Simulation summary

TaNiRh (space group P63/mmc)
functional: DFT (r2SCAN)
density of states at the Fermi level: 0.30 per eV per atom

MgIrIn (space group Fddd, No. 70)
functional: DFT (r2SCAN)
density of states at the Fermi level: 0.37 per eV per atom